crystal & symmetry & case & theory & remark & result \\
\hline
pristine Al(111) slab & - & band of the antisymmetric N-C stretch of CH3 bonded to N (mixed with the rock of CH3 bonded to N; the lower in wavenumber of 2 such; one mode per cell) at the reacting site before the step SiMe3* → SiMe2* + Me* (earlier: SiMe3(NMe2) dissociates at its bond to NMe2), simulation cell of 1.1 nm² & rev-vdW-DF2 & - & average length of the bonds undergoing the stretching vibration 1.478 Å \\
cleavage of SiH$_2$I$_2$* into SiH$_2$I* and I* on NiSi(111) with Ni/Si termination and 1.9 preadsorbed EtCp per nm² & - & A = 1.54 nm² & RPBE//rev-vdW-DF2 & - & E$_a$ of the reverse step, with the products adsorbed apart as the reference 1.66 eV; transition-state energy relative to the gas-phase reactant 0.39 eV \\
pristine Ru(0001) slab & - & band of the skeletal bend at O bonded to Al, C and Ru (mixed with the skeletal bend at Al bonded to C, O and three Ru; rock of CH3 bonded to C; the lower in wavenumber of 2 such; one mode per cell) at the reacting site after the step AlMe2(OiPr) → AlMe(OiPr)* + Me*, simulation cell of 1.0 nm² & r²SCAN+rVV10 & such values missed their lab check in r2SCAN+rVV10; the product may have lower forms & harmonic frequency ω 427 cm-1; harmonic vibrational frequency upon H-to-D isotopic substitution 386 cm-1 \\
amorphous In-Ga oxide (In:Ga = 1:1) & - & O atom (bonded to 1 In and 2 Ga at 1.85 to 2.29 Å), defect-free, quenched sample 5 & r2SCAN meta-GGA & such values missed their lab check; a learned potential made the glass & C_Q(¹⁷O) 5.64 MHz; EFG tensor asymmetry 0.29 \\
reaction Ir(C2H4)2(Cp)* → Ir(C2H4)2* + (Cp)* on Ir(111) precovered with 1.9 (Cp) per nm² & - & A = 1.61 nm² & RPBE//rev-vdW-DF2 & the layer has a lower arrangement that the search missed; the path may rise further; any barrier to entering the layer is left out; only an estimate, as no saddle converged & transition-state energy relative to the gas-phase reactant 2.09 eV \\
bilayer of WSiGeN4 (N-Ge-N-W-N-Si-N from the bottom) on MoSi2N4 midway between AbBcBbA BcCaCcB and AbBcBbA CaAbAaC stacking & - & stacking sequence read from the bottom up, capital letters denote anions, lattice-matched by strain & rev-vdW-DF2 & not checked against measurements & energy relative to AbBcBbA BcCaCcB stacking 14.11 meV per unit cell; interlayer distance between facing atomic planes 3.035 Å; electrostatic potential step Δφ across the slab (vacuum above minus below) 557.9 mV \\
pristine (111) facet of Ni & - & ordered monolayer of the phosphonic acid C8H19O3P (R-PO(OH)2 → RPO3H* + ½ H2, R = octyl) & BEEF-vdW on rev-vdW-DF2 geometries & this kind of calculation missed its lab check & optimal packing density among 3.21, 3.85 and 4.81 (lowest energy per molecule) 4.81 molecules/nm² \\
wurtzite AlN & P63mc & Co on Al's site, net spin 5 μB at charge +1 and 4 μB at charge 0 & r2SCAN meta-GGA & such values missed their lab check & energy released on relaxing charge state +1 from the equilibrium geometry of charge state 0 to its own 0.49 eV; Huang–Rhys factor in charge state +1, starting from the geometry of charge state 0 5.5; 1D effective phonon energy ħΩ, charge +1, +1/0 CCD 77 meV; energy released on relaxing charge state 0 from the equilibrium geometry of charge state +1 to its own 0.51 eV; Huang–Rhys factor in charge state 0, starting from the geometry of charge state +1 5.7; 1D effective phonon energy ħΩ, charge 0, +1/0 CCD 80 meV \\
α-aluminum(III) oxide & R-3c & fluorine-zirconium pair (F$_{\mathrm{O}}$–Zr$_{\mathrm{Al}}$), ground-state configuration in each charge state & DD-r²SCAN & not checked against measurements & defect relaxation volume in charge state -1 at E$_F$ = E$_{VBM}$ 15.8 Å3; ΔV$_{rel}$ (q = -1, E$_F$ = E$_C$) 7.7 Å3 \\
cleavage of the Si–N bond of the silicon nitride cluster model Si(OH)$_3$-NHSiH$_3$ by HF in aqueous solution & - & associative attack at 1 molar etchant, with 6 more water molecules included explicitly & PBE0-D3(BJ)/SMD//B3LYP-D4 & this method missed its lab check; the change with temperature is unreliable; ωB97M-V's Si-N barriers are far below those from measured etch rates & log10 k (Eyring, per bond, k in s⁻¹, 80 °C, 1 M etchant) 3.4 \\
Si2Cl6 adsorbed on Si-terminated NbSi2(10-12) precovered with 5.2 I per nm² & - & 1.53 nm² cell & optB88-vdW//rev-vdW-DF2 & the same calculation in rev-vdW-DF2 missed its lab check on clean surfaces & binding energy to the surface (negative if bound) -0.78 eV; adsorption energy relative to that on the clean surface (positive = destabilized) -0.11 eV \\
monoclinic hafnium(IV) oxide & - & scandium-tungsten pair (Sc$_{\mathrm{Hf}}$–W$_{\mathrm{Hf}}$), charge 0, spin 1/2, about C1 symmetry, nucleus: O with 1 W at 1.98 Å, 1 Hf at 2.06 Å and 1 Sc at 2.09 Å, 1.98 Å from the atom with the most spin & HSE06 hybrid DFT & - & smallest-magnitude principal value of the ¹⁷O hyperfine tensor 4.84 MHz; principal component of A(¹⁷O) with the second-largest magnitude 6.24 MHz; oxygen-17 hyperfine interaction tensor eigenvalue farthest from zero -8.71 MHz; core-polarization contribution to the ¹⁷O isotropic hyperfine coupling constant 1.53 MHz \\
baddeleyite (zirconium(IV) oxide) & - & germanium-fluorine pair (Ge$_{\mathrm{Zr}}$–F$_{\mathrm{i}}$), charge 0, spin 1/2, about C1 symmetry, nucleus: O with 3 Zr at 2.04 to 2.11 Å, 4.58 Å from the atom with the most spin & DD-PBE0 on HSE06 geometries & a lower, rearranged state exists & a$_{iso}$(¹⁷O) -4.51 MHz; ¹⁷O dipolar hyperfine coupling T (A∥ = a$_{iso}$ + 2T) -3.26 MHz; ¹⁷O C$_Q$ -0.79 MHz; site spin magnetisation (Voronoi-cell integration) 0.019 electrons \\
Al_C at a C dangling-bond site backed by three Si atoms near the SiO$_2$/4H-SiC{0001} interface & - & in the 4H-SiC, 0.9 Å away from interface 2 with SiO$_2$, C face (000-1) & HSE06 hybrid DFT & one site in one model; includes a wider rearrangement of the stack; its depth differs with its charge; this method missed its lab check & Fermi level above the 4H-SiC VBM at which charge states +4 and +2 have equal formation energy 0.56 eV; Fermi level above the 4H-SiC VBM at which charge states +2 and +1 have equal formation energy 1.46 eV; Fermi level above the 4H-SiC VBM at which charge states +1 and 0 have equal formation energy 1.59 eV \\
Ru(EtCp)2 adsorbed on bare GaAs(110) & - & coverage 0.74 per nm², intact & rev-vdW-DF2//r²SCAN+rVV10 & the same calculation in r2SCAN+rVV10 missed its lab check & ΔE$_{ads}$ (negative means binding) -0.72 eV \\
Pca2_1 Hf$_{0.5}$Zr$_{0.5}$O$_2$(111) ferroelectric capacitor with Pt(111) electrodes under short-circuit boundary conditions & - & 6 cation planes thick, ordered alloy, fcc Pt strained to fit the film, abrupt single-domain model, polarization counted from cubic fluorite, polarized from bottom to top, with one O vacancy just above cation plane 5 from the bottom (by its place in the cubic fluorite), on a site that is fourfold in the bulk, one per 45 Å², neutral cell & PBEsol with a finer k-mesh on r²SCAN+rVV10 geometries & not checked against measurements; an electrode reconstructed & ΔE$_{vac}$ (ref. O$_2$, 0 K, uncorrected) 5.11 eV \\
hydroxylated bixbyite In2O3(111), with 3.4 bridging OH per nm² & - & reaction O-InMe2* + H2O2 → O-InMe(OMe)* + H2O (oxidant's insertion; following O-H* + InMe3 → O-InMe2* + CH4; the grafted In is bonded to one O and one OH of the surface), 1.78 nm² cell & rev-vdW-DF2//r²SCAN+rVV10 & not checked against measurements; other bonds change too & reaction energy from separated reactants to separated products -2.71 eV; energy change from separated reactants to products still adsorbed on the surface -3.52 eV; desorption energy of the gas-phase product 0.81 eV \\
MoS$_2$ (2H polytype, P63/mmc) containing 5.8×10²⁰ V atoms per cm³ on 3.12% of its Mo lattice sites & - & layered bulk, neutral dopants in a periodic supercell, undoped r2SCAN+rVV10 lattice parameters, without SOC & r²SCAN on r²SCAN+rVV10 geometries & the same calculation in HSE06 missed its lab check & calculated carrier-induced bandgap shift at matched hole density (undoped host, uniform neutralising background) 0.007 eV; optical effective mass for the same hole doping modelled by a uniform neutralising background instead of dopants 0.848 m₀; unscreened plasmon energy of the undoped host at matched hole density in a homogeneous neutralizing background 0.968 eV \\
RhH(PF$_3$)$_4$ on Rh(111) with 7.6 preadsorbed O atoms per nm² & - & A = 1.57 nm² & optB88-vdW//rev-vdW-DF2 & the same calculation in rev-vdW-DF2 missed its lab check on clean surfaces; an adsorbed state may be short-lived; it may split as it lands; the layer has a lower arrangement that the search missed; the search may have missed a lower arrangement of the layer & binding energy to the surface (negative if bound) -0.92 eV \\
polar orthorhombic (Pca21) HfO$_2$ with Li on 6.25% of the cation sites and compensating vacancies on 4.69% of the O sites & - & σ = 0, single SQS configuration, Hf$_{30}$Li$_2$O$_{61}$ & r²SCAN+rVV10 & not checked against measurements & cell parameter a 5.193 Å; unit-cell dimension along the b axis 5.027 Å; c-axis lattice constant 5.074 Å \\
bare InP(110) & - & reaction Ti(NMe2)4 → Ti(NMe2)3* + NMe2* (dissociative adsorption), 1.47 nm² cell & rev-vdW-DF2//r²SCAN+rVV10 & r2SCAN+rVV10 missed its lab check on barriers; a higher saddle may lie on the way; the saddle covers only a later part of the step; the saddle covers only part of the step; the saddle may be that of another motion & activation energy of the reverse reaction 0.09 eV \\
amorphous In-Zn oxide (In:Zn = 2:1) & - & In atom (bonded to 5 O; 3.42 Å from the defect) at interstitial H (charge -1; as H on metal; nearest metals In at 1.9 Å, In at 1.9 Å, In at 2.5 Å, In at 3.1 Å and In at 3.4 Å) & LAK on r²SCAN geometries & such values missed their lab check, which had only other elements; a learned potential made the glass; the structure isn't a minimum in HSE06; usually not the lowest form at this charge; includes a lasting rearrangement of the glass & ¹¹⁵In quadrupolar coupling constant C_Q -129 MHz \\
gas-phase dissociative electron attachment e⁻ + Ru(NH2)(hfac)(CO)2 → Ru(hfac)(CO)2 + NH2⁻ & - & hfac: hexafluoroacetylacetonato & r²SCAN-D4//ωB97X-D3(BJ) & not checked against measurements & reaction threshold energy from thermochemistry at 0 K 1.69 eV \\
the gas-phase protolysis SiH3N(CH3)2 + CH3CH(CH3)OH → SiH3OCH(CH3)2 + HN(CH3)2 & - & - & transition-state theory with Eckart tunneling on PW6B95-D3(BJ)//ωB97X-D3(BJ) & the same calculation in ωB97M-V missed its lab check on rates & log10 of the bimolecular rate constant in cm³/(molecule·s) at 100 °C (high-pressure limit) -23.6; log10 of the bimolecular rate constant in cm³/(molecule·s) at 200 °C (high-pressure limit) -22.1; log10 of the bimolecular rate constant in cm³/(molecule·s) at 300 °C (high-pressure limit) -21.0; log10 of the bimolecular rate constant in cm³/(molecule·s) at 400 °C (high-pressure limit) -20.2 \\